formula  system  method  remark  As 3d binding energy measured from the amorphous Si$_{3}$N$_{4}$ valence-band maximum minus that of gaseous AsH$_{3}$ measured from the vacuum level [eV]
SiO2 on Si3N4  added As atom (bonded to 1 O at 1.80 Å and 2 N at 1.81 to 2.04 Å; 0.4 Å into the amorphous Si3N4 from the interface) at a Si dangling bond (backed by two N and one O) with As in place of the Si (charge 0; 0.4 Å into the amorphous Si3N4 from the interface) in a stack  HSE06 ΔSCF  atoms' shifts narrowly missed their lab check; one small model of the interface  -6.50